## interstitial oxygen near the interface between HfO2 and Si(001), 0.5 Å into the amorphous HfO2 from interface 1, the upper (001) face of Si against HfO2, bonded to 1 Hf + 2 Si at charge 0, bonded to 1 Hf + 1 Si at charge -2, Fermi level at the VBM of Si, against O2 molecules
HISS results
remark: one site in one model; its rebonding leaves an atom further out short of a bond; not converged with the cell's size; not checked against measurements
formation energy (q = -1): -0.21 eV

## O interstitial near the SiO2/4H-SiC(1-100) interface, 0.1 Å into the amorphous SiO2 from interface 2, bonded to 1 C + 2 Si at charge +2, bonded to 2 Si at charge -2, Fermi level at the VBM of 4H-SiC, against O2 molecules
HSE06 results
remark: one site in one model; not checked against measurements
formation energy (q = +2): -2.57 eV
formation energy (q = +1): -2.29 eV
formation energy (q = 0): -1.30 eV

## CCHCHCHCC/WSi2(112) adsorption system (tetragonal phase, Si-terminated, 14.5 Si/nm² preadsorbed), in-plane cell area 1.24 nm²
rev-vdW-DF2 results
remark: this method missed its lab check on clean surfaces; the surface itself rearranges; the layer rearranges into a higher form than its reference, and a lower one may exist; the search may have missed a lower arrangement of the layer
ΔE_form (ref. CH4(g) and H2(g)): 7.69 eV

## RhCl(PF3) adsorbed on Rh(100)
RPBE//rev-vdW-DF2 results
remark: the same calculation in rev-vdW-DF2 missed its lab check
formation energy referenced to solid Rh and gas-phase HCl, HF, PH3 and H2: -2.40 eV

## SiH3 adsorbed on Ru/Si-terminated CsCl-type RuSi(110) precovered with 2.1 tmm per nm², 0.97 nm² cell, tmm: trimethylenemethane
RPBE//rev-vdW-DF2 results
remark: the same calculation in rev-vdW-DF2 missed its lab check on clean surfaces
ΔE_form (ref. SiH4(g) and H2(g)): -0.87 eV
adsorption energy penalty vs. the clean surface (positive = weaker binding): -0.05 eV

## nitrogen on the oxygen site near the interface of a-Al2O3 on a-In3GaZn2O8, 0.1 Å into the amorphous In3GaZn2O8 from interface 1, at a site bonded to 1 Al + 1 Ga + 1 In, Fermi level at the VBM of amorphous In3GaZn2O8, against N2 molecules and O2 molecules
HSE06 results
remark: one site in one model; not checked against measurements
formation energy (q = 0): 4.83 eV
formation energy (q = -1): 6.45 eV

## carbon substituted for silicon near the interface of Al2O3 with the (0001) face of 4H-SiC, 1.0 Å into the 4H-SiC from interface 1, the Si face, (0001), of 4H-SiC against Al2O3, at a site bonded to 3 C + 1 O, Fermi level at the VBM of 4H-SiC, against graphite and Si
r²SCAN results
remark: one site in one model; not checked against measurements
formation energy (q = +1): 4.76 eV

## COOH on the hfac-covered Ir(211) surface (1.6 hfac nm⁻²), 1.82 nm² cell, hfac: hexafluoroacetylacetonate
RPBE//rev-vdW-DF2 results
remark: the same calculation in rev-vdW-DF2 missed its lab check on clean surfaces
formation energy relative to H2O(g), CH4(g) and H2(g): 1.28 eV

## vacant O site near the boundary between HfO2 and GaN(0001), N-face (000-1) GaN/a-HfO2 interface 2, site 1.5 Å into the HfO2, bonded to 3 Hf, EF = E_VBM of GaN, μ from O2 molecules
r²SCAN results
remark: one site in one model; not checked against measurements
formation energy (q = +1): 4.48 eV
formation energy (q = -1): 9.40 eV
formation energy (q = -2): 12.68 eV

## atomic Ni adsorbed on Ni-terminated δ-Ni2Si(100) (axes b < a < c) precovered with 15.3 Si per nm², in-plane cell area 1.05 nm²
optB88-vdW//rev-vdW-DF2 results
remark: the same calculation in rev-vdW-DF2 missed its lab check on clean surfaces
formation energy relative to Ni(s): -0.33 eV
adsorption energy penalty vs. the clean surface (positive = weaker binding): -0.35 eV

## F-doped amorphous In-Zn-O (one F_O, In:Zn = 2:1), O site, d(In–O) = 2.05, 2.11, 2.13 Å in the defect-free cell, EF = E_CBM, chemical potentials from ½F2 and ½O2
HSE06 (relaxed in HSE06) results
remark: a learned potential made the glass; not checked against measurements; one site in one model; includes a lasting rearrangement of the glass
defect formation energy, q = +1: -1.29 eV

## interstitial hydrogen near the interface between HfO2 and Ge(001), 0.2 Å into the amorphous HfO2 from interface 1, the upper (001) face of Ge against HfO2, bonded to 1 O at charge +1, bonded to 1 O at charge -1, Fermi level at the VBM of Ge, against H2 molecules
r²SCAN results
remark: one site in one model; includes a wider rearrangement of the stack; its depth differs with its charge; not checked against measurements
formation energy (q = +1): -0.84 eV

## SiH3SiHSiH3 adsorbed on Si-terminated NbSi2(10-12) precovered with 7.8 CH3O per nm², 1.53 nm² cell
r²SCAN+rVV10//rev-vdW-DF2 results
remark: the same calculation in rev-vdW-DF2 missed its lab check on clean surfaces; the surface itself rearranges; the layer rearranges into a higher form than its reference, and a lower one may exist
ΔE_form (ref. SiH4(g) and H2(g)): 0.67 eV

## CH2 on Al/Cu-terminated η2-CuAl(001) (axis setting b < c < a)
optB88-vdW//rev-vdW-DF2 results
remark: the same calculation in rev-vdW-DF2 missed its lab check
ΔE_form (ref. CH4(g) and H2(g)): 0.55 eV

## Hf(N(CH3)2)3 adsorbed on Si-terminated HfSi(210) (axes b < c < a)
rev-vdW-DF2 results
remark: this method missed its lab check
E_f (vs. Hf(s), CH4(g), NH3(g), H2(g)): 1.48 eV

## F-doped amorphous Ga-Zn-O (one F_O, Ga:Zn = 1:2), O site, original bond lengths 1.85 Å (Ga) and 2.01, 2.01, 2.10 Å (Zn), Fermi energy at the CBM, relative to ½F2 and ½O2
r²SCAN results
remark: a learned potential made the glass; not checked against measurements; one site in one model; may include the glass's own relaxation
defect formation energy, q = +1: -0.39 eV
defect formation energy, q = -1: 0.16 eV

## Ir(cyclo[CCHCHCHCH]) adsorbed on Al/Ir-terminated IrAl(110) precovered with 4.9 AlCl per nm², 1.02 nm² cell
rev-vdW-DF2 results
remark: this method missed its lab check on clean surfaces; the layer rearranges into a higher form than its reference, and a lower one may exist; an adsorbed state may be short-lived
formation energy with Ir(s), CH4(g) and H2(g) as reference states: 5.15 eV
adsorption energy penalty vs. the clean surface (positive = weaker binding): -1.07 eV

## Si on Hf's site near the interface of HfO2/SiO2 on Si(001), 0.2 Å into the amorphous SiO2 from interface 3, the second interface of SiO2 with HfO2, at a site bonded to 6 O, Fermi level at the VBM of Si, against Si and hcp Hf
HISS results
remark: one site in one model; a hybrid's energy for a metal is a doubtful reference; not checked against measurements
formation energy (q = 0): 3.58 eV

## CH3C(CH2)CH2 on Al-terminated NiAl(100)
optB88-vdW//rev-vdW-DF2 results
remark: the same calculation in rev-vdW-DF2 missed its lab check
ΔE_form (ref. CH4(g) and H2(g)): 1.72 eV

## MoBr2 adsorbed on Si-terminated Mo3Si(110) precovered with 17.7 Si per nm², 1.35 nm² cell
RPBE//rev-vdW-DF2 results
remark: the same calculation in rev-vdW-DF2 missed its lab check on clean surfaces; the surface itself rearranges; the search may have missed a lower arrangement of the layer
formation energy with Mo(s), HBr(g) and H2(g) as reference states: -1.58 eV
adsorption energy penalty vs. the clean surface (positive = weaker binding): 0.08 eV

## a-La2O3/a-SiO2 interface with a nearby oxygen vacancy, 0.5 Å deep in a-La2O3 from interface 1, bonded to 2 La and 1 Si, for EF at the valence band edge of a-La2O3 and O2 molecules as the reservoir
HISS results
remark: one site in one model; not converged with the cell's size; not checked against measurements
formation energy (q = +1): 3.24 eV

## interstitial H in amorphous In2O3 (in cells of 150 atoms), mean over sites, EF = E_CBM, vs. ½H2
HISS results
remark: a learned potential made the glass; not checked against measurements
defect formation energy, q = +1: -1.00 eV
formation energy E_form at net charge -1, using only hydride-type structures at net charge -1: 1.38 eV

## atomic H adsorbed on Co/Si-terminated CoSi(100) precovered with 4.3 PF3 per nm², 1.17 nm² cell
RPBE//rev-vdW-DF2 results
remark: the same calculation in rev-vdW-DF2 missed its lab check on clean surfaces
formation energy relative to H2(g): -0.06 eV
adsorption energy penalty vs. the clean surface (positive = weaker binding): 0.05 eV

## Si vacancy near the SiO2/Si0.75Ge0.25(001) interface (Si0.75Ge0.25 strained to Si), in Si0.75Ge0.25, 5.0 Å off interface 1, site with 1 Ge and 3 Si bonds, EF − E_VBM(Si0.75Ge0.25) = 0, Si as reservoir
HSE06 results
remark: one site in one model; not checked against measurements
formation energy (q = -2): 4.50 eV

## TiF2 adsorbed on Al-terminated γ-TiAl(110) precovered with 17.5 Al per nm², in-plane cell area 1.37 nm²
RPBE//rev-vdW-DF2 results
remark: the same calculation in rev-vdW-DF2 missed its lab check on clean surfaces
formation energy with Ti(s), HF(g) and H2(g) as reference states: -3.13 eV

## vacancy on the Si site near the interface of HfO2/SiO2 on Si0.75Ge0.25(001) pseudomorphic to Si, 4.5 Å into the Si0.75Ge0.25 from interface 4, the lower (001) face of Si0.75Ge0.25 against SiO2, at a site bonded to 1 Ge + 3 Si, Fermi level at the VBM of Si0.75Ge0.25, against Si
r²SCAN results
remark: one site in one model; includes a wider rearrangement of the stack; not converged with the cell's size; not checked against measurements
formation energy (q = +1): 3.35 eV
formation energy (q = -1): 3.28 eV
formation energy (q = -2): 3.81 eV

## single O2 molecule in an interstitial position in amorphous 2:1 In-Ga oxide, at a site beside a void where it rests at charge 0 as a triplet O2 molecule, with O bonded to In at 2.33 Å, In at 2.52 Å, and O bonded to In at 2.64 Å, In at 2.65 Å, Fermi level at the conduction band minimum, against O2 gas
HSE06 results
remark: a learned potential made the glass; not checked against measurements, and a related check on crystals missed; without dispersion; one site in one model
defect formation energy, q = -1: 1.13 eV
defect formation energy, q = -2: 0.32 eV

## NiCl on Ni/Si-terminated NiSi(111) with 2.6 preadsorbed H atoms/nm², in-plane cell area 1.16 nm²
RPBE//rev-vdW-DF2 results
remark: the same calculation in rev-vdW-DF2 missed its lab check on clean surfaces; the layer rearranges into a higher form than its reference, and a lower one may exist
formation energy with Ni(s), HCl(g) and H2(g) as reference states: -1.24 eV
adsorption energy penalty vs. the clean surface (positive = weaker binding): 0.37 eV

## atomic H adsorbed on Si-terminated NiSi2(111) precovered with 6.1 I per nm², 1.15 nm² cell
optB88-vdW//rev-vdW-DF2 results
remark: the same calculation in rev-vdW-DF2 missed its lab check on clean surfaces
formation energy relative to H2(g): -0.23 eV
adsorption energy penalty vs. the clean surface (positive = weaker binding): 0.07 eV

## interstitial oxygen in low-density amorphous InGaZnO4 (5.53 g/cm³), at a site where it rests at charge 0 as a peroxide ion, with O bonded to Zn at 2.06 Å, Ga at 2.28 Å, In at 2.38 Å, and O bonded to Zn at 2.01 Å, In at 2.19 Å, Fermi level at the conduction band minimum, against ½O2
r²SCAN results
remark: a learned potential made the glass; not checked against measurements, and a related check on crystals missed; one site in one model
defect formation energy, q = 0: 0.60 eV
defect formation energy, q = -2: -0.83 eV

## SiIOC(CH3)(CHC(CH3)(O)) adsorbed on Sc/Si-terminated ScSi(010) (axes c < a < b)
RPBE//rev-vdW-DF2 results
remark: the same calculation in rev-vdW-DF2 missed its lab check; some starts fell apart, so it may be short-lived
formation energy relative to CH4(g), H2O(g), SiH4(g), HI(g) and H2(g): 3.55 eV

## HCO(ads) on Ru(0001) at a preadsorbed TMM coverage of 2.9 nm⁻², 1.02 nm² cell, tmm: trimethylenemethane
optB88-vdW//rev-vdW-DF2 results
remark: the same calculation in rev-vdW-DF2 missed its lab check on clean surfaces; an adsorbed state may be short-lived
formation energy relative to CH4(g), H2O(g) and H2(g): 1.43 eV
adsorption energy penalty vs. the clean surface (positive = weaker binding): 0.30 eV